Relaxed structures from a DFT study of Ti on Ga's site at the threading mixed (a+c) dislocation in GaN (P63mc)

They can include metastable forms and reference structures, such as a clean host or a free molecule. Learned potentials proposed many of the starting structures, and made any amorphous part.

The defect in the dipole's cell (Ga335N336Ti, net moment 1 μB), relaxed in r2SCAN:
672
Lattice="19.2073 -19.3712 2.4399 18.9034 19.3712 -3.2153 0 0 10.3674" pbc="T T T"
N 13.727 12.068 -2.031
N 21.719 9.214 -1.765
N 16.973 11.99 -1.807
N 23.349 11.995 -1.78
N 20.187 11.981 -1.726
N 15.502 14.838 -1.708
N 18.756 14.764 -1.608
N 21.942 14.761 -1.61
Ga 28.041 7.453 -1.523
Ga 13.687 10.157 -1.483
Ga 26.454 10.165 -1.375
N 20.644 17.536 -1.401
N 17.466 17.567 -1.397
Ga 15.301 7.285 -1.349
Ga 26.615 4.72 -1.153
Ga 24.913 7.427 -1.21
Ga 16.908 10.112 -1.229
Ga 23.307 10.159 -1.172
Ga 15.362 12.94 -1.223
Ga 24.948 12.917 -1.176
Ga 18.552 7.346 -1.124
Ga 21.759 7.388 -1.083
Ga 20.126 10.13 -1.124
Ga 18.595 12.894 -1.079
Ga 21.79 12.906 -1.065
Ga 23.502 4.652 -0.956
Ga 20.329 4.612 -0.918
Ga 17.184 15.694 -0.936
Ga 20.384 15.672 -0.902
Ga 28.597 2.089 -0.833
Ga 22.285 1.869 -0.66
Ga 25.439 1.926 -0.738
Ga 19.097 18.449 -0.68
Ga 35.346 0.964 -0.614
Ga 32.203 1.244 -0.632
Ga 19.127 1.824 -0.637
N 32.583 4.792 -0.396
N 7.086 4.65 -0.267
Ga 12.846 0.54 -0.125
Ga 34.172 3.774 -0.124
N 10.359 4.582 -0.094
Ga 29.377 -3.476 0.029
Ga 9.884 0.845 0.04
N 8.868 7.411 -0.045
Ga 3.578 0.922 0.069
Ga 6.738 0.917 0.053
N 10.536 10.235 0.142
N 29.544 4.819 0.236
N 31.296 -4.372 0.254
Ga 16.779 -3.8 0.303
Ga 5.45 3.702 0.275
Ga 8.658 3.67 0.345
N 12.124 7.328 0.254
N 13.731 4.404 0.43
N 27.978 7.479 0.417
Ga 7.215 6.48 0.465
N 13.74 10.166 0.484
Ga 11.93 3.578 0.574
N 15.335 7.275 0.621
N 26.408 10.188 0.569
N 12.2 -4.772 0.721
Ga 31.188 4.125 0.665
Ga 10.43 6.421 0.663
N 24.89 7.423 0.735
N 16.93 10.115 0.735
N 15.405 12.962 0.742
Ga 15.394 -6.589 0.822
N 26.585 4.701 0.788
N 18.569 7.327 0.838
N 20.124 10.133 0.832
N 23.284 10.169 0.778
N 24.903 12.95 0.772
N 10.644 -7.437 0.878
Ga 31.276 -6.27 0.864
N 17.122 4.501 0.931
Ga 29.604 6.621 0.865
N 21.759 7.377 0.87
Ga 12.088 9.21 0.914
N 18.595 12.914 0.879
N 21.765 12.929 0.888
N 33.48 -1.668 1.05
N 20.353 4.581 1.041
N 23.509 4.632 0.994
Ga 13.677 6.289 1.048
N 17.185 15.728 1.018
N 28.658 2.028 1.12
Ga 28.02 9.281 1.052
N 20.355 15.707 1.052
N 7.556 -7.386 1.236
Ga 13.841 -4.06 1.178
N 25.464 1.903 1.218
Ga 15.293 9.161 1.235
Ga 13.73 12.034 1.17
Ga 12.277 -6.584 1.328
N 9.229 -4.665 1.268
N 30.3 -0.565 1.345
N 35.365 1.016 1.346
N 32.242 1.331 1.314
N 15.998 1.643 1.347
N 19.152 1.782 1.321
N 22.311 1.839 1.296
Ga 26.5 6.542 1.297
Ga 24.883 9.253 1.34
N 19.06 18.493 1.274
Ga 33.128 -3.544 1.373
Ga 28.187 3.855 1.37
Ga 16.957 6.393 1.421
Ga 18.523 9.192 1.432
Ga 16.963 11.97 1.412
Ga 10.695 -9.239 1.49
N 6.17 -4.606 1.506
N 27.272 -0.776 1.496
Ga 23.369 6.485 1.511
Ga 21.725 9.225 1.466
Ga 20.178 11.973 1.5
Ga 23.353 11.992 1.454
Ga 15.527 14.793 1.507
N 11.199 -1.984 1.563
N 21.048 -0.961 1.63
N 24.191 -0.912 1.573
Ga 15.583 3.516 1.581
Ga 20.191 6.448 1.553
Ga 18.746 14.742 1.613
Ga 21.928 14.747 1.619
N 8.062 -1.847 1.692
N 14.752 -1.364 1.697
N 17.882 -1.054 1.707
Ga 18.799 3.652 1.737
Ga 25.12 3.753 1.653
Ga 9.169 -6.503 1.779
Ga 10.832 -3.821 1.849
N 4.906 -1.83 1.777
Ga 35.148 -0.866 1.785
N 12.825 0.572 1.804
Ga 21.986 3.701 1.751
N 34.14 3.854 1.811
Ga 17.451 17.533 1.829
Ga 20.621 17.514 1.826
N 22.971 -3.707 1.896
N 26.111 -3.666 1.88
N 29.068 -3.336 1.876
Ga 32.099 -0.576 1.88
Ga 27.12 1.095 1.923
N 19.841 -3.749 1.994
N 3.602 0.945 2.023
N 6.762 0.944 2.007
N 9.897 0.886 1.991
Ga 23.945 0.96 2.001
Ga 30.41 1.639 2.026
N 23.074 -14.722 2.132
N 24.801 -6.464 2.137
Ga 7.774 -3.706 2.141
Ga 17.654 0.833 2.092
Ga 20.786 0.913 2.053
Ga 33.862 2 2.127
N 19.903 -14.724 2.197
N 23.265 -9.23 2.249
N 21.61 -6.492 2.165
N 16.754 -3.882 2.239
Ti 28.942 -1.567 2.224
Ga 14.647 0.579 2.246
N 5.475 3.725 2.233
N 21.63 -11.983 2.268
N 24.831 -11.964 2.256
N 20.089 -9.252 2.348
N 26.49 -9.19 2.317
N 28.055 -6.384 2.284
Ga 4.646 -3.689 2.272
Ga 22.674 -1.838 2.337
Ga 25.81 -1.787 2.287
N 8.688 3.704 2.308
N 16.785 -14.664 2.383
N 18.474 -11.974 2.427
N 18.464 -6.542 2.356
Ga 19.529 -1.884 2.415
Ga 12.873 -1.398 2.404
Ga 9.707 -1 2.391
N 7.238 6.497 2.425
Ga 19.619 -18.452 2.546
Ga 16.377 -2.036 2.522
Ga 3.359 -0.921 2.511
Ga 6.528 -0.926 2.464
N 11.961 3.601 2.531
N 31.045 3.738 2.475
N 16.935 -9.26 2.608
Ga 24.59 -4.587 2.608
N 10.465 6.434 2.629
Ga 21.481 -15.683 2.734
N 15.339 -11.936 2.741
Ga 21.452 -4.626 2.658
Ga 27.778 -4.485 2.666
Ga 11.562 1.703 2.722
Ga 2.053 1.848 2.75
Ga 8.387 1.823 2.737
Ga 5.219 1.855 2.725
Ga 18.341 -15.681 2.843
Ga 23.227 -7.375 2.821
N 15.336 -6.562 2.761
N 31.395 -6.26 2.845
Ga 18.368 -4.687 2.84
N 29.546 6.537 2.803
Ga 20.064 -12.922 2.941
Ga 23.226 -12.904 2.856
Ga 21.695 -10.155 2.93
Ga 24.877 -10.118 2.908
Ga 20.079 -7.415 2.933
Ga 26.442 -7.314 2.875
Ga 32.667 4.66 2.854
N 12.125 9.193 2.888
N 13.788 -9.241 3.001
N 13.721 -3.778 2.996
Ga 7.104 4.622 2.954
N 13.737 6.293 3.027
N 27.974 9.244 2.992
Ga 18.55 -10.167 3.109
Ga 28.091 -10.093 3.053
Ga 10.361 4.536 3.118
N 13.796 11.978 3.141
Ga 16.94 -12.891 3.171
N 12.207 -11.892 3.186
Ga 16.963 -7.444 3.223
Ga 29.709 -7.231 3.19
N 26.448 6.492 3.241
Ga 8.854 7.392 3.17
N 15.339 9.138 3.206
N 12.214 -6.526 3.267
Ga 15.309 -4.724 3.319
N 33.193 -3.528 3.323
N 28.09 3.748 3.312
N 24.858 9.233 3.285
Ga 10.499 10.21 3.345
Ga 15.414 -10.144 3.437
N 10.639 -9.205 3.431
N 16.989 6.367 3.386
N 18.544 9.183 3.393
N 21.722 9.212 3.418
N 17 11.972 3.377
N 23.354 11.993 3.403
N 15.535 3.519 3.525
Ga 29.688 4.747 3.49
N 20.185 6.423 3.509
N 23.339 6.452 3.461
Ga 12.081 7.296 3.462
N 20.198 11.976 3.457
N 15.628 14.816 3.471
Ga 13.838 -12.795 3.582
N 25.059 3.694 3.599
N 18.796 14.758 3.573
N 21.956 14.76 3.573
Ga 13.838 -7.446 3.661
N 9.109 -6.461 3.722
N 35.123 -0.82 3.736
N 18.763 3.618 3.696
N 21.939 3.658 3.705
Ga 13.761 4.415 3.663
Ga 28.042 7.45 3.662
Ga 13.716 10.112 3.696
Ga 31.547 -4.47 3.831
N 10.736 -3.737 3.784
N 32.091 -0.582 3.816
Ga 15.31 7.269 3.834
Ga 26.456 10.164 3.809
N 20.651 17.536 3.783
N 17.481 17.566 3.789
Ga 12.268 -10.105 3.858
N 27.058 1.009 3.883
N 30.296 1.369 3.938
Ga 15.393 12.927 3.947
Ga 12.349 -4.727 3.967
N 17.606 0.789 4.042
N 20.734 0.862 4.006
N 23.884 0.907 3.957
Ga 26.613 4.721 4.033
Ga 24.914 7.426 3.974
Ga 16.918 10.1 3.954
Ga 23.309 10.158 4.012
Ga 24.951 12.917 4.007
Ga 10.711 -7.415 4.123
N 7.708 -3.655 4.087
N 33.849 2.082 4.076
Ga 17.083 4.547 4.146
Ga 18.556 7.341 4.06
Ga 21.761 7.387 4.101
Ga 20.131 10.127 4.059
Ga 18.609 12.891 4.101
Ga 21.796 12.905 4.118
N 4.596 -3.648 4.223
N 25.782 -1.833 4.245
N 28.909 -1.681 4.174
N 14.609 0.549 4.179
Ga 23.5 4.653 4.229
Ga 17.232 15.686 4.245
N 22.626 -1.89 4.292
Ga 33.48 -1.741 4.272
N 12.819 -1.325 4.339
Ga 20.33 4.61 4.266
Ga 20.403 15.671 4.281
N 19.477 -1.94 4.37
N 6.471 -0.879 4.42
N 9.648 -0.947 4.35
Ga 25.43 1.931 4.449
Ga 28.579 2.09 4.355
N 19.639 -18.424 4.502
Ga 7.583 -7.384 4.478
Ga 9.26 -4.69 4.512
N 16.373 -2.117 4.472
N 3.31 -0.878 4.464
Ga 19.127 1.823 4.547
Ga 22.281 1.869 4.524
Ga 19.104 18.451 4.503
N 21.403 -4.67 4.609
N 24.574 -4.624 4.566
N 27.789 -4.553 4.615
Ga 30.309 -0.507 4.638
Ga 35.348 0.967 4.574
Ga 32.219 1.244 4.573
Ga 15.977 1.715 4.57
N 21.498 -15.66 4.688
Ga 6.166 -4.621 4.743
N 11.499 1.788 4.68
N 2.005 1.889 4.703
N 5.175 1.896 4.68
N 8.348 1.872 4.693
N 18.343 -15.649 4.793
N 23.235 -12.889 4.811
N 23.206 -7.391 4.775
N 26.448 -7.338 4.84
N 18.289 -4.748 4.784
Ga 11.148 -2.071 4.797
Ga 24.175 -0.881 4.805
Ga 27.279 -0.764 4.769
N 32.557 4.767 4.787
N 20.054 -12.906 4.89
N 21.679 -10.154 4.881
N 24.882 -10.118 4.866
N 20.032 -7.437 4.88
Ga 8.032 -1.88 4.918
Ga 14.725 -1.283 4.935
Ga 17.864 -0.995 4.93
Ga 21.029 -0.924 4.859
N 7.085 4.648 4.916
N 28.119 -10.099 5.02
Ga 4.879 -1.851 5.005
N 16.906 -12.87 5.113
N 18.512 -10.169 5.054
Ga 22.963 -3.677 5.129
Ga 26.134 -3.626 5.125
Ga 29.348 -3.492 5.129
Ga 12.846 0.54 5.059
Ga 34.168 3.777 5.062
N 10.359 4.58 5.089
N 8.867 7.404 5.138
N 16.891 -7.479 5.165
N 29.76 -7.261 5.17
Ga 19.833 -3.712 5.229
Ga 9.883 0.845 5.224
Ga 6.738 0.917 5.236
Ga 18.101 -17.512 5.259
N 15.189 -4.818 5.255
Ga 3.577 0.922 5.252
N 10.534 10.214 5.32
Ga 19.954 -14.759 5.431
Ga 23.109 -14.748 5.361
N 15.352 -10.172 5.379
Ga 21.611 -6.465 5.396
Ga 24.79 -6.429 5.359
N 29.551 4.799 5.427
N 12.125 7.32 5.438
N 13.756 -12.864 5.522
Ga 21.66 -11.992 5.502
Ga 24.84 -11.971 5.482
Ga 23.272 -9.215 5.479
Ga 26.476 -9.181 5.54
Ga 28.029 -6.36 5.506
Ga 16.777 -3.801 5.487
Ga 5.449 3.701 5.458
Ga 8.658 3.669 5.529
Ga 16.856 -14.715 5.624
Ga 20.115 -9.243 5.584
N 13.762 -7.485 5.601
Ga 18.485 -6.515 5.596
N 13.733 4.4 5.614
Ga 7.213 6.477 5.648
N 27.98 7.473 5.601
Ga 18.523 -11.993 5.666
N 31.822 -4.587 5.692
N 13.75 10.136 5.672
N 12.204 -10.142 5.797
Ga 11.93 3.576 5.758
Ga 10.429 6.417 5.847
N 15.34 7.265 5.807
N 26.41 10.185 5.753
Ga 16.98 -9.275 5.85
N 12.2 -4.773 5.904
Ga 31.181 4.072 5.884
N 24.891 7.421 5.919
N 16.933 10.108 5.92
N 15.405 12.946 5.922
Ga 15.396 -11.985 5.984
Ga 15.393 -6.591 6.006
N 26.588 4.695 5.975
Ga 29.605 6.606 6.048
N 18.571 7.324 6.023
N 20.126 10.131 6.016
N 23.285 10.168 5.962
N 24.904 12.949 5.956
N 10.645 -7.439 6.062
Ga 31.389 -6.382 6.084
N 17.124 4.498 6.116
N 21.761 7.375 6.055
Ga 12.086 9.199 6.099
N 18.597 12.911 6.062
N 21.766 12.929 6.071
Ga 13.843 -9.274 6.245
N 33.507 -1.695 6.233
N 20.355 4.58 6.225
N 23.512 4.628 6.179
Ga 13.677 6.285 6.233
Ga 28.021 9.275 6.235
N 17.2 15.723 6.209
N 20.36 15.706 6.237
N 28.637 2.013 6.301
Ga 12.273 -11.937 6.43
N 7.559 -7.387 6.42
Ga 13.841 -4.061 6.363
N 25.468 1.891 6.405
Ga 15.299 9.147 6.424
Ga 13.753 11.981 6.37
Ga 12.277 -6.584 6.511
N 9.231 -4.666 6.452
Ga 33.249 -3.6 6.545
N 35.365 1.017 6.533
N 32.244 1.32 6.505
N 15.998 1.642 6.531
N 19.153 1.78 6.505
N 22.312 1.837 6.481
Ga 26.502 6.537 6.481
Ga 24.885 9.251 6.523
N 19.063 18.493 6.457
N 30.29 -0.523 6.554
Ga 28.187 3.84 6.562
Ga 16.96 6.389 6.606
Ga 18.526 9.189 6.617
Ga 21.727 9.223 6.65
Ga 16.968 11.963 6.593
Ga 23.354 11.991 6.637
Ga 10.696 -9.241 6.674
N 6.176 -4.607 6.69
N 11.2 -1.984 6.747
N 27.312 -0.808 6.704
Ga 20.193 6.447 6.737
Ga 23.371 6.483 6.695
Ga 20.18 11.971 6.684
Ga 15.562 14.776 6.694
N 21.052 -0.962 6.815
N 24.201 -0.915 6.758
Ga 15.582 3.515 6.764
Ga 25.124 3.744 6.837
Ga 18.756 14.738 6.8
Ga 21.931 14.745 6.804
N 8.064 -1.847 6.875
N 14.752 -1.364 6.881
N 17.883 -1.056 6.891
Ga 18.8 3.65 6.922
Ga 21.987 3.7 6.935
Ga 9.17 -6.504 6.962
Ga 10.833 -3.822 7.032
N 29.307 -3.491 7.038
N 4.91 -1.829 6.96
Ga 35.155 -0.869 6.963
N 12.826 0.572 6.988
N 34.142 3.858 6.995
Ga 17.456 17.533 7.012
Ga 20.623 17.514 7.01
N 22.984 -3.709 7.083
N 26.152 -3.666 7.077
Ga 32.108 -0.621 7.051
Ga 27.126 1.06 7.117
N 18.054 -17.461 7.212
N 19.845 -3.75 7.179
N 3.604 0.946 7.207
N 6.763 0.944 7.191
N 9.898 0.887 7.175
Ga 20.787 0.911 7.237
Ga 23.946 0.956 7.185
Ga 30.351 1.447 7.163
N 23.073 -14.722 7.316
N 21.61 -6.492 7.348
N 24.804 -6.463 7.317
Ga 7.777 -3.706 7.325
Ga 17.654 0.832 7.276
Ga 33.853 2.002 7.313
N 19.902 -14.724 7.38
N 24.83 -11.965 7.44
N 23.265 -9.229 7.433
N 16.755 -3.883 7.423
Ga 28.987 -1.666 7.379
Ga 14.647 0.579 7.43
N 5.475 3.725 7.416
N 21.629 -11.983 7.452
N 20.088 -9.252 7.531
N 26.488 -9.194 7.502
N 18.464 -6.543 7.539
N 28.061 -6.405 7.471
Ga 4.653 -3.689 7.456
Ga 22.683 -1.839 7.522
Ga 25.838 -1.787 7.473
N 8.689 3.705 7.492
N 16.782 -14.663 7.567
N 18.472 -11.974 7.61
Ga 19.532 -1.885 7.599
Ga 12.874 -1.397 7.587
Ga 9.708 -0.999 7.575
Ga 6.53 -0.926 7.648
N 7.237 6.496 7.609
Ga 19.619 -18.452 7.73
Ga 16.377 -2.037 7.705
Ga 3.363 -0.92 7.694
N 11.96 3.603 7.715
N 31.067 3.769 7.699
N 16.932 -9.263 7.792
Ga 21.46 -4.626 7.842
Ga 24.617 -4.584 7.791
Ga 27.881 -4.473 7.82
N 10.465 6.438 7.814
Ga 21.481 -15.683 7.918
N 15.331 -11.945 7.925
N 15.335 -6.563 7.944
Ga 11.562 1.705 7.906
Ga 2.054 1.848 7.933
Ga 8.388 1.824 7.921
Ga 5.22 1.856 7.909
Ga 18.34 -15.68 8.028
Ga 23.225 -12.904 8.04
Ga 23.229 -7.372 8.003
N 31.404 -6.382 8.049
Ga 18.37 -4.688 8.023
Ga 32.676 4.686 8.036
N 29.544 6.547 7.985
Ga 20.063 -12.921 8.125
Ga 21.694 -10.155 8.113
Ga 24.875 -10.119 8.091
Ga 20.08 -7.414 8.117
Ga 26.441 -7.314 8.057
Ga 7.104 4.623 8.138
N 12.118 9.206 8.072
Ga 28.087 -10.103 8.235
N 13.785 -9.243 8.185
N 13.722 -3.779 8.18
N 13.734 6.3 8.211
N 27.972 9.247 8.175
Ga 18.549 -10.168 8.293
Ga 10.361 4.539 8.302
Ga 16.938 -12.891 8.356
N 12.203 -11.898 8.369
Ga 16.962 -7.446 8.406
Ga 29.678 -7.271 8.378
N 26.448 6.492 8.425
Ga 8.853 7.393 8.355
N 15.317 9.168 8.393
N 12.214 -6.528 8.451
Ga 15.309 -4.725 8.502
N 33.248 -3.549 8.508
N 28.095 3.746 8.501
N 24.856 9.234 8.469
Ga 10.489 10.213 8.535
Ga 15.411 -10.15 8.62
N 10.638 -9.207 8.615
N 16.982 6.377 8.571
N 23.338 6.451 8.645
Ga 12.08 7.305 8.647
N 18.535 9.191 8.577
N 15.533 3.522 8.708
Ga 29.691 4.753 8.663
N 20.182 6.425 8.693
Ga 13.827 -12.812 8.763
Ga 13.838 -7.448 8.845
Ga 31.683 -4.612 8.779
N 25.062 3.691 8.783
Ga 13.761 4.421 8.847
N 9.109 -6.462 8.905
N 35.127 -0.826 8.918
N 18.762 3.62 8.88
N 21.94 3.658 8.889
Ga 12.267 -10.11 9.042
N 10.736 -3.737 8.967
N 32.102 -0.597 8.986
N 23.889 0.904 9.142
N 27.074 1.002 9.076
N 30.294 1.344 9.103
Ga 12.349 -4.728 9.15
N 17.607 0.79 9.225
N 20.736 0.863 9.19
Ga 10.711 -7.417 9.306
N 7.709 -3.656 9.271
N 33.845 2.079 9.263
Ga 17.08 4.552 9.329
N 4.598 -3.649 9.407
N 25.794 -1.84 9.43
N 28.944 -1.73 9.351
N 14.61 0.55 9.362
N 22.634 -1.889 9.476
Ga 33.489 -1.743 9.459
N 12.82 -1.324 9.523
N 9.649 -0.947 9.534
N 19.48 -1.94 9.553
N 3.312 -0.878 9.648
N 6.472 -0.879 9.603
N 19.641 -18.422 9.686
Ga 7.584 -7.386 9.661
Ga 9.26 -4.691 9.696
N 24.592 -4.624 9.747
N 16.375 -2.116 9.655
N 21.41 -4.669 9.792
N 27.861 -4.552 9.797
Ga 30.316 -0.529 9.785
Ga 15.977 1.717 9.753
N 21.499 -15.66 9.871
Ga 6.167 -4.622 9.927
Ga 27.314 -0.787 9.911
N 11.499 1.789 9.864
N 2.005 1.889 9.887
N 5.176 1.896 9.864
N 8.349 1.873 9.877
N 18.345 -15.648 9.977
N 23.235 -12.888 9.994
N 24.881 -10.118 10.05
N 23.204 -7.39 9.958
N 26.439 -7.336 10.023
N 18.292 -4.746 9.967
Ga 11.148 -2.071 9.981
Ga 21.033 -0.924 10.041
Ga 24.187 -0.884 9.986
N 20.056 -12.905 10.074
N 21.679 -10.154 10.064
N 20.033 -7.435 10.064
Ga 8.033 -1.88 10.102
Ga 14.726 -1.283 10.119
Ga 17.866 -0.994 10.113
N 18.513 -10.168 10.237
N 28.114 -10.101 10.203
Ga 4.88 -1.851 10.189
N 16.909 -12.868 10.297
N 16.893 -7.476 10.348
Ga 22.974 -3.677 10.309
Ga 26.167 -3.634 10.291
Ga 18.101 -17.512 10.442
N 29.719 -7.273 10.351
N 15.19 -4.816 10.439
Ga 19.837 -3.711 10.411
Ga 23.11 -14.748 10.545
Ga 24.786 -6.428 10.545
Ga 19.955 -14.758 10.615
N 15.356 -10.164 10.561
Ga 21.611 -6.463 10.58
N 13.765 -12.844 10.702
Ga 21.66 -11.991 10.685
Ga 24.84 -11.971 10.666
Ga 23.271 -9.214 10.662
Ga 26.473 -9.18 10.722
Ga 28.014 -6.358 10.683
Ga 16.859 -14.714 10.807
Ga 18.526 -11.991 10.849
Ga 20.116 -9.242 10.768
N 13.762 -7.482 10.785
Ga 18.487 -6.513 10.78
N 12.204 -10.137 10.981
Ga 16.983 -9.27 11.033
Ga 15.402 -11.975 11.165
Ga 13.845 -9.271 11.428
Ga 12.274 -11.933 11.611
N 18.053 -17.462 12.396
